Formula & Space group & Case & Method & Result \\
\hline
Ge2 Nb1 Sb2 V1 & No. 99 & Ti(Nb), substitution level 1/4 & r2SCAN & substitutional energy -0.29 eV \\
Cd2ZnS2Te & P3m1 & - & r2SCAN & lattice constant a 4.183 Å; unit-cell parameter c 10.46 Å \\